Calculated properties

With HSE06 on r2SCAN geometries, we obtain for an extra Li atom in amorphous sp²-bonded BN (Fermi level at mid-gap) (remark: not checked against measurements; the glass is a bond-switching model) an energetically favoured charge state of 1 e.
Calculations on the jump of one solute Pt atom into a neighboring Cu vacancy in Cu (Fm-3m) (hop length 2.53 Å, hop vector (0, 0.5, 0.5) in units of the lattice vectors a, b, c) with LAK + a wind-force scattering model (remark: the same calculation in r2SCAN missed its lab check) yield a K (= Z*_w·ρ, j ∥ jump direction, negative along the electron flow) of -220 μΩ-cm.
With r2SCAN, we obtain for an O atom (bonded to 3 In and 1 Zn; 3.95 Å from the defect) at interstitial H (charge -1; as H on metal; nearest metals Ga at 1.6 Å, Ga at 2.5 Å, In at 2.7 Å, Ga at 3.2 Å and Ga at 3.8 Å) in low-density amorphous InGaZnO4 (5.24 g/cm³) (remark: such values missed their lab check; a learned potential made the glass; usually not the lowest form at this charge) a ¹⁷O C_Q of -2.59 MHz and an asymmetry η_Q of the quadrupole coupling tensor of 0.77.
With rev-vdW-DF2 on r2SCAN+rVV10 geometries, we obtain for the reaction Si-Si + HF → Si-F + H-Si of one molecule with one Si-Si bond in hydrogenated amorphous SiC with 42 atomic percent hydrogen (simulated as Si40C44H60) (single reaction site chosen for low E_TS, 2.4 Å bond, first shell of attacked Si: 3 C and 1 Si, of leaving Si: 3 C and 1 Si, θ at the leaving atom = 96°, 101° and 118° relative to the bond) (remark: not checked against measurements; the glass is a bond-switching model) an energy of the pre-reaction complex relative to the gas-phase molecule and the bare glass of -0.37 eV.
With HSE06, we obtain for a Ga dangling bond (backed by three N) with added F near the interface of SiO2 on the polar faces of Al0.25Ga0.75N (in Al0.25Ga0.75N, 0.5 Å from the metal-polar Al0.25Ga0.75N(0001)/SiO2 interface (no. 1)) (remark: one site in one model; the passivant doesn't stay bonded at the defect; the defect moves or rebonds away from this site; this method missed its lab check) an isotropic hyperfine coupling constant A_iso of the 69Ga nucleus with the most spin density, charge state -1 of 4000.4 MHz.
With HSE06 ΔSCF on r2SCAN geometries, we obtain for As_Ge-B_Ge in diamond-cubic Ge (at the measured lattice, charge 0, atom: B with 3 Ge at 2.15 Å and 1 As at 2.18 Å, part of the defect) (remark: such values missed their lab check, which had only other elements; one k-point can split like atoms by about 0.3 eV) a B 1s core-level binding energy shift relative to substitutional B on the Ge site in charge state -1 of 0.67 eV.
Calculations on MoCl5 adsorbed on a full inhibitor layer of butanethiol (bound by BuSH + OH* → C4H9S* + H2O; 3.3 per nm²) on a-HfO2 (6.7 OH/nm²) (simulation cell cross-section 1.19 nm²) with transition-state theory on optB88-vdW//r2SCAN+rVV10 (remark: not checked against measurements; one patch of a glass that a learned potential made; with estimated vibrations) yield an Arrhenius desorption activation energy of the intact molecule at 400 °C of 1.60 eV, a lg(k_des/s⁻¹), molecular desorption, T = 250 °C of 3.6, a lg(k_des/s⁻¹), molecular desorption, T = 400 °C of 7.1 and a lg(k_des/s⁻¹), molecular desorption, T = 550 °C of 9.2.
With LC-ωPBE-D3(BJ)/SMD//B3LYP-D4, we obtain for the cleavage of the Zn–O bond of the Zn(OH)(H2O)2–OGa(OH)2(H2O) cluster by HCl in aqueous solution (model of In, Ga, Zn or Sn oxide, e.g. IGZO or ITO) (3 additional explicit water molecules, 1 M preassociated etchant, incoming ligand binds to the metal first) (remark: this method missed its lab check; the change with temperature is unreliable; the metal has fewer neighbors than in many solids, so may react far more easily than its film; the metal may hold too few waters; ωB97M-V's barriers on metals are below measured ones; forms with a further bridge, which can be much lower, were left out) a log10(k_Eyring/s⁻¹) per bond at 80 °C with 1 mol/L pre-associated etchant of 8.7.
With r2SCAN+rVV10//rev-vdW-DF2, we obtain for on Ir(211), the step SiHOC(CH3)(CHC(CH3)(O))(a) → acac(a) + SiH(a) (acac: acetylacetonate) (remark: the same calculation in rev-vdW-DF2 missed its lab check) a forward activation barrier from the adsorbed reactant of 0.56 eV.
With r2SCAN-D4//ωB97X-D3(BJ), we obtain for the electron-induced dipolar dissociation of gaseous MoHF3 into H⁻ and MoF3⁺ (remark: not checked against measurements) an E_th (thermochemical, 0 K) of 11.17 eV.
With B2GP-PLYP-D3(BJ)//ωB97X-D3(BJ), we obtain for the gas-phase dissociation WCl5(SMe2) → WCl4(SMe2) + Cl (remark: not checked against measurements) a ΔE_diss(0 K) of 2.75 eV.
With PBEsol, we obtain for a Ti vacancy in a stack of monoclinic ZrO2(010) between TiN(001) electrodes (interface 1, electrode-side interfacial plane, coordination 5 N + 1 O, 9.2×10^13 cm^-2) (remark: one site in one model; includes a wider rearrangement of the stack; another form of the defect shifts it differently; the oxide holds a little charge at the Fermi level; only its sign was checked against measurements) a change in the barrier to electrons at the gate electrode (positive when the effective work function goes up) of 0.03 eV.
With r2SCAN ΔSCF on r2SCAN+rVV10 geometries, we obtain for a Ti atom (bonded to 4 I, and to 3 O of the surface) of intact adsorbed TiI4 on hydroxylated α-Al2O3(0001) surface with 15.3 bridging OH groups per nm² (coverage = 0.73/nm2) (remark: its lab check passed, but had no case like this; its calibration, in a metal, may not carry over; less sure, as electrons probably drifted into a level that the hole pulls down; less sure for a transition metal in a compound) a Ti 2p3/2 core ionization energy (relative to the vacuum level of the surface with no adsorbate, calibrated using one experimental peak) of 461.30 eV.
Calculations on Cl replacing Ru at the coincidence heterointerface of RuAl(110) and the Ta-terminated (0001) face of WC-prototype TaN (solute in place of Ru, 0.5 Å away from the interface plane, areal density one solute per 1.51 nm², 6:10 cell matching, rotation angle 24.7°, TaN in-plane strains of 1.6% and -0.5%) with r2SCAN (remark: not checked against measurements; an idealized interface, with no sites tried inside the TaN) yield a solute binding energy relative to a substitutional site in bulk RuAl, negative if bound of -0.36 eV.
Calculations on the reaction Mo(CO)5* + H2 → Mo(CO)4(H2)* + CO on hydroxylated monoclinic ZrO2(-111), with 4.5 bridging OH per nm², carrying the product of Mo(CO)6 → Mo(CO)5* + CO (1.33 nm² surface unit cell, gas-phase pressure of 10 Pa) with transition-state theory on optB88-vdW//r2SCAN+rVV10 (remark: not checked against measurements; the ligand could probably leave far faster unaided) yield a common logarithm of the forward reaction rate coefficient (per second, from the adsorbed state) at 250 °C of 3.0.
With rev-vdW-DF2//r2SCAN+rVV10, we obtain for H2S adsorbed on hydroxylated wurtzite ZnO(0001) with 5.6 bridging OH per nm² (non-dissociative adsorption, θ = 0.92 nm⁻²) (remark: not checked against measurements; the slab has an unscreened polarization field; at best metastable, as a reacted form is lower in r2SCAN+rVV10; a bond of the surface opens) an E_ad (negative values indicate attraction to the surface) of -0.43 eV.
With r2SCAN, we obtain for the 11 O atoms (those within 4 Å of the defect) at interstitial H (charge -1; as H on metal; nearest metals Zn at 1.7 Å, In at 1.8 Å, Zn at 2.5 Å, In at 2.8 Å and Zn at 3.3 Å) in a-In-Zn-O (cation ratio In:Zn = 1:1) (remark: not checked against measurements; a learned potential made the glass; usually not the lowest form at this charge; without the cell's charged background, about 0.2 eV higher per unit of positive charge) a mean O 1s ΔBE (initial state, same atoms, defective minus defect-free) of -0.14 eV.
With r2SCAN-D4//ωB97X-D3(BJ), we obtain for the gas-phase dissociation ZrOF → ZrO + F (remark: not checked against measurements; a ground state's spin is unsure) a ΔE_diss(0 K) of 6.41 eV.
Calculations on the production of SH⁻ plus Sb(SH) by dissociative attachment of a free electron to vapor-phase Sb(SH)2 with B2GP-PLYP-D3(BJ)//ωB97X-D3(BJ) (remark: not checked against measurements) yield an E_th (thermochemical, 0 K) of 0.25 eV.
With PBEsol ΔSCF on r2SCAN+rVV10 geometries, we obtain for an N atom (bonded to H and 2 C) of intact adsorbed imidazole on dimerized Si(100) (2×1) with a monolayer of Cl, one on each dimer atom (coverage = 0.85/nm2) (remark: not checked against measurements; a bond of the surface opens; less sure, as electrons probably drifted into a level that the hole pulls down) a core-level N 1s binding-energy shift (relative to N bonded to H and 2 C in gaseous imidazole) of 0.53 eV.
With RPBE//rev-vdW-DF2, we obtain for adsorbed CN on Ru(0001) with preadsorbed N at 5.9 atoms/nm² (cell cross-section 1.02 nm^2) (remark: the same calculation in rev-vdW-DF2 missed its lab check on clean surfaces) an energy of formation from CH4(g), NH3(g) and H2(g) of 2.99 eV and a weakening of adsorption relative to the clean surface (positive if weaker) of 0.69 eV.
With ωB97M-V//ωB97X-D3(BJ), we obtain for gaseous SbCl4 (name: antimony tetrachloride) an energy change of the cation on relaxation from the neutral geometry of -1.26 eV and an E(anion//anion) − E(anion//neutral) of -0.93 eV.
With HSE06, we obtain for Mo_Sc in ordered Sc0.125Al0.875N (Cm) (ordered phase of the alloy) (remark: less sure for a partly filled d or f shell; the host's gap may be too narrow) a trap level E_t − E_v (+3/+2) of 1.34 eV, a trap depth E_c − E_t (+3/+2) of 4.04 eV, a trap level E_t − E_v (+2/+1) of 1.94 eV, a trap depth E_c − E_t (+2/+1) of 3.44 eV, a trap level E_t − E_v (+1/0) of 3.98 eV and a trap depth E_c − E_t (+1/0) of 1.40 eV.
Calculations on Lu- and Ta-codoped o-Hf0.5Zr0.5O2 (Pca2₁), Lu at 3.12% and Ta at 3.12% of the cation sublattice (unstressed, disorder represented by a single Hf15Zr15LuTaO64 quasirandom cell) with r2SCAN+rVV10 (remark: not checked against measurements) yield a B_H of 218 GPa and a Hill shear modulus, G_H of 114 GPa.
With PBE0-D3(BJ)//ωB97X-D3(BJ), we obtain for the reaction NiO(OH)(g) → NiO(g) + OH(g) (remark: not checked against measurements) a ΔE_diss(0 K) of 3.50 eV.
Calculations on wz-AlN with a cation-site Gd concentration of 33.3% ((0001) film, +3% biaxial strain, one Al32Gd16N48 SQS, single-domain) with LDA (remark: not checked against measurements) yield a C11 of 224 GPa, a C12 of 112 GPa, a C13 of 114 GPa, a C33 of 205 GPa and a C44 of 84 GPa.
With r2SCAN, we obtain for B_Mg-F_O in rock-salt MgO (ground-state structure at each charge state q) (remark: not checked against measurements) a trap level E_t − E_v (+2/+1) of 4.25 eV, a pressure coefficient of the (+2/+1) transition level relative to the valence band maximum of -15 meV/GPa and a rate of change with pressure of E_C − E_T for the (+2/+1) level of 77 meV/GPa.
With r2SCAN-D4//ωB97X-D3(BJ), we obtain for the gas-phase dissociative ionization e⁻ + Se(NEtMe)(OH) → Se(OH)⁺ + NEtMe + 2 e⁻ (remark: not checked against measurements) an E_th (thermochemical, 0 K) of 11.13 eV.
With HSE06 + a hydrogenic model with r2SCAN's band mass, we obtain for As_i in wurtzite InN (P63mc) (remark: an unsure finite-size correction; a lower state may be missing; this method missed its lab check) a trap level E_t − E_v (+3/+2) of 0.63 eV, a trap depth E_c − E_t (+3/+2) of 0.05 eV, a trap level E_t − E_v (+2/+1) of 0.66 eV, a trap depth E_c − E_t (+2/+1) of 0.02 eV, a trap level E_t − E_v (+1/0) of 0.68 eV and a trap depth E_c − E_t (+1/0) of 0.00 eV.
With r2SCAN, we obtain for an O atom (bonded to 1 In, 1 Ga and 2 Zn; 2.52 Å from the defect) at an O vacancy (charge 0; the missing O was bonded to 2 In, 1 Ga and 1 Zn; nearest metals In at 1.6 Å, In at 2.0 Å, Zn at 2.5 Å, Ga at 2.8 Å and Zn at 3.6 Å) in amorphous In-Ga-Zn oxide (In:Ga:Zn = 5:1:3) (remark: such values missed their lab check; a learned potential made the glass; the sign means little, as η is near 1) a ¹⁷O C_Q of 2.91 MHz and an asymmetry η_Q of the quadrupole coupling tensor of 0.96.
With r2SCAN+rVV10, we obtain for the band of the antisymmetric Mo-Cl stretch of Cl bonded to Mo (mixed with the skeletal bend at Mo bonded to four Cl and N; one mode per cell) at the reacting site before the step N-MoCl4* + NH3 → N-MoCl3(NH2)* + HCl (earlier: MoCl5 binds at N-H and loses Cl as HCl; one surface proton had also moved) on β-Si3N4(0001) with 6.0 NH2/nm² and 6.0 NH/nm² (supercell cross-section 1.5 nm²) (remark: less sure, as it couples to atoms that were held) a weight of the assigned motion in the band of 69 %.
With optB86b-vdW on r2SCAN geometries, we obtain for W_Ru in RuTi intermetallic (Pm-3m) (remark: not checked against measurements) a heat of solution of tungsten (references: bulk W and bulk Ru) of 1.24 eV.